Simulation summary

Task: estimate the DFT (LDA) result for a sheet of CaCl2 (R-3m) (2 layers).
Answer: electron affinity χ 2.73 eV

Q: What does vdW-DF give for a neutral oxygen vacancy (next to 2 Hf and 1 Zr) in Hf₂ZrSnO₈ (Pmmm) (24-atom supercell, elemental reference states) (remark: doubtful: it includes the strain energy of another functional's geometry)?
A: The defect formation energy is 7.02 eV.

Q: What does DFT-PBE give for Hf₂Nb₃WN₆ (P3m1)?
A: The formation energy from the elements is -1.05 eV/atom.

Task: estimate the DFT (r2SCAN) result for a sheet of Ge4H (with F for the outermost H).
Answer: electron affinity χ 6.93 eV